reaction Rh(acac)(cod)* + O* → Rh(cod)* + CH3C(O)2CHC(CH3)O* on Rh(100), acac: acetylacetonate, cod: 1,5-cyclooctadiene by RPBE//rev-vdW-DF2 (remark: only an estimate, as no saddle converged) -> activation barrier from reactants adsorbed at infinite separation 0.36 eV
reaction MoCp(CO)2(NO)* + O* → MoCp(CO)(NO)* + CO2* on Mo(110) precovered with 11.4 O per nm², cell cross-section 1.75 nm^2 by optB88-vdW//rev-vdW-DF2 (remark: the same calculation in rev-vdW-DF2 missed its lab check on clean surfaces' barriers; the layer rearranges into a higher form than its reference, and a lower one may exist; the layer rearranges into a lower form than its reference; the layer has a lower arrangement that the search missed) -> activation barrier from reactants adsorbed at infinite separation 2.04 eV
surface reaction CCCH₂CH₂CHO* + O* ⟶ CCCH₂CH₂CO* + OH* on the Ir(100) slab by rev-vdW-DF2 (remark: this method missed its lab check) -> activation barrier from reactants adsorbed at infinite separation 0.47 eV
the reaction Ru(CH2CHCHCH2)(PhEt)* + O* → Ru(PhEt)* + CH2CHCHCH2O* on Ru(0001) precovered with 5.0 O per nm², 1.59 nm² cell, PhEt: ethylbenzene by r2SCAN+rVV10//rev-vdW-DF2 (remark: the same calculation in rev-vdW-DF2 missed its lab check on clean surfaces' barriers; a pose with a barely broken bond is lower; an adsorbed state may be short-lived; the barrier may be far too high, as the path may not begin at the reactant's lowest pose; only an estimate, as no saddle converged) -> activation barrier from reactants adsorbed at infinite separation 2.23 eV
reaction Ru(acac)2(CO)2* + H* → Ru(acac)(CO)2* + Hacac* on Al-terminated RuAl(100), Hacac: acetylacetone (enol), acac: acetylacetonate by rev-vdW-DF2 (remark: this method missed its lab check; the barrier may be too low, as DFT didn't follow the whole path; the barrier may be far too high, as the path may not begin at the reactant's lowest pose; only an estimate, as no saddle converged) -> activation barrier from reactants adsorbed at infinite separation 1.66 eV
reaction HfCp(NH)* + H* → Hf(NH)* + CpH* on Hf/N-terminated HfN(100) by r2SCAN+rVV10//rev-vdW-DF2 (remark: the same calculation in rev-vdW-DF2 missed its lab check; the saddle is only one stage's, and another may be higher; DFT didn't follow the whole path) -> activation barrier from reactants adsorbed at infinite separation 2.07 eV
TiCl₄* + SiCl₃* → TiCl₃* + SiCl₄* over Si/Ti-terminated C54 TiSi₂(131), with the axes ordered a < b < c by optB88-vdW//rev-vdW-DF2 (remark: the same calculation in rev-vdW-DF2 missed its lab check; further bonds break past the saddle) -> activation barrier from reactants adsorbed at infinite separation 1.40 eV